{"formula": "CH3CH2CHC(ads) → CH3CHCHC(ads) + H(ads) on Si-terminated CoSi2(111)", "xc": "r2SCAN+rVV10//rev-vdW-DF2", "remark": "the same calculation in rev-vdW-DF2 missed its lab check", "E_TS − E_IS, with the adsorbed reactant as initial state [eV]": 0.94}
{"formula": "AlFI⁺ + F + 2e⁻ channel in electron ionization of gaseous AlF2I", "xc": "ωB97M-V//ωB97X-D3(BJ)", "remark": "not checked against measurements", "thermochemical threshold at 0 K [eV]": 14.25}
{"formula": "LaAlO3 (amorphous)", "case": "reaction La-O + NH3 → La-NH2 + H-O of one molecule with one La-O bond, one typical site with d(La–O) = 2.33 Å, CN(attacked La) = 7 O, CN(leaving O) = 1 Al + 2 La, angles at O = 98° and 131° to this bond", "xc": "r2SCAN+rVV10", "remark": "a learned potential made the glass; other bonds change too", "zero-point vibrational energy correction for the pre-reactive complex with respect to the separated molecule and glass [eV]": 0.11, "zero-point energy correction to the transition-state energy relative to the free gas and the empty glass [eV]": 0.00, "reaction-energy zero-point correction ΔZPE (free gas and pristine glass as reference) [eV]": 0.11}
{"formula": "silicon-I", "case": "point defect Cl_Si, charge +2, spin 1/2, about C2v symmetry, nucleus: Si with 4 Si at 2.35 to 2.37 Å, 3.54 Å from the atom with the most spin, mean of 2 alike", "xc": "r2SCAN on HSE06 geometries", "remark": "the isotropic part lacks core polarization", "²⁹Si isotropic hf coupling (A_xx + A_yy + A_zz)/3 [MHz]": -15.5, "²⁹Si dipolar hyperfine coupling T (A∥ = a_iso + 2T) [MHz]": -1.06}
{"formula": "Si(001)-(2×1), otherwise clean, 1 subsurface C atom under the site", "case": "reaction PH2* → PH* + H* (decomposition of an adsorbed fragment; the group's H moves to a surface Si atom that is three or more bonds from its site, and its P atom bonds to a surface Si atom that is two bonds from its site) at the two atoms of one dimer (Si-PH2 and Si-H), cell cross-section 2.36 nm² parallel to the surface", "xc": "transition-state theory on r2SCAN+rVV10", "remark": "this method missed its lab check on barriers", "log10 k_int (k_int in s⁻¹, from an intermediate) at 400 °C": 7.5, "log10 k_int (k_int in s⁻¹, from an intermediate) at 600 °C": 8.8, "log10 k_int (k_int in s⁻¹, from an intermediate) at 800 °C": 9.6, "log10 k_int (k_int in s⁻¹, from an intermediate) at 1000 °C": 10.1}
{"formula": "nitrided SiO2 on 4H-SiC(11-20)", "case": "C dangling bond (backed by three Si) (charge -1; 0.7 Å into the 4H-SiC from the interface; nearest its centre are C at 0.0 Å, Si at 1.8 Å and Si at 1.8 Å) in a stack", "xc": "PBEsol on HSE06 geometries", "remark": "atoms' shifts narrowly missed their lab check; one small model of the interface", "defect-induced initial-state C 1s CLS of a single atom at 0.0 Å from the centre of the defect [eV]": -1.85, "defect-induced Si 2p XPS binding energy shift in the initial-state approximation, averaged over 3 atoms located 1.8 Å from the center of the defect [eV]": -0.92, "defect-induced initial-state O 1s CLS of a single atom at 2.8 Å from the centre of the defect [eV]": -0.64, "defect-induced initial-state O 1s CLS of a single atom at 2.9 Å from the centre of the defect [eV]": -0.63, "defect-induced initial-state N 1s CLS of a single atom at 3.0 Å from the centre of the defect [eV]": -0.61, "initial-state ΔBE(C 1s) due to the defect (single atom, lower ΔBE of 2 site types 3.0 Å from defect center) [eV]": -0.65}
{"formula": "the gas-phase dissociation Fe(chd)(CO)2⁺ → Fe(CO)2⁺ + chd", "case": "chd: 1,3-cyclohexadiene", "xc": "ωB97M-V//ωB97X-D3(BJ)", "remark": "not checked against measurements", "fragmentation energy at 0 K [eV]": 1.93}
{"formula": "GaN(0001) with 75% of the surface Ga atoms terminated by OH and 25% by H2O, after adsorption of 3.8 HF/nm²", "case": "simulation cell with a 1.05 nm² cross-section parallel to the surface", "xc": "r2SCAN+rVV10", "remark": "a rebuilt layer, which a real surface needn't reach; the polar slab has an unscreened field; the starting surface has a lower form", "Q_Bader (mean, before modification) of surface O that ends up bonded to 1 added H [e]": -1.26, "mean atoms-in-molecules (AIM) Bader charge after the modification for surface O having 1 added H in its coordination shell [e]": -1.26}
{"formula": "otherwise clean Ge(001)-2×1", "case": "band of the bend of GeH bonded to three Ge (2 modes per cell) at the reacting site before the step I* + H* → HI(g) (at facing atoms of two dimer rows (Ge-I and Ge-H)), 2.6 nm² cell", "xc": "rev-vdW-DF2", "intensity-weighted harmonic frequency ΣI_iω_i/ΣI_i [cm-1]": 507}
{"formula": "ethylenediamine-assisted hydrolysis of the Si–Ge bond in Si(GeH3)(OH)2-GeH3 (SiGe cluster model) in aqueous solution", "case": "1 M etchant, 3 more waters treated explicitly, associative channel", "xc": "ωB97M-V/SMD//B3LYP-D4", "remark": "this method missed its lab check", "electronic energy of the post-reactive complex measured from the reactants at infinite separation [kJ/mol]": -149.3}
{"formula": "thermal ALD of Mo on Mo(110) from Mo(C6H6)(CO)3, then H2O2", "case": "doses: 10 Pa for 2 s then 100 Pa for 10 s, with 5 s purges", "xc": "a mean-field microkinetic model on RPBE//rev-vdW-DF2 (worse than guessing on published processes)", "remark": "this model missed its lab check; the model has no sink for the precursor's carbon, so any that stays limits growth; saturation is unsure, as dense layers rebuild the surface; near this end, growth that counts as self-limited may still rise with the dose", "low-temperature edge of the ALD window for temperatures scanned from 50 to 400 °C [°C]": 175}
{"formula": "hydroxylated m-HfO2 (001) surface, bridging OH density 7.6 nm⁻², following replacement of 7.6 OH nm⁻² by Br", "case": "reaction OH(surface) + 1/2 Br2(g) → Br(surface) + 1/2 O2(g) + 1/2 H2(g), simulation cell with a 1.05 nm² cross-section parallel to the surface", "xc": "HSE06//r2SCAN+rVV10", "remark": "not checked against measurements", "coverage-averaged reaction energy, 0 → this coverage [eV]": 2.34}